1. VNiGe(001) surface (#11), 20.1 Å thick layer: HSE06 DOS near E_F (about ±0.2 eV) 0.412 states/eV per atom
2. Pd6AuSb2(010) surface (#12), 8.3 Å thick layer: rev-vdW-DF2 DOS near E_F (about ±0.2 eV) 0.532 states/eV per atom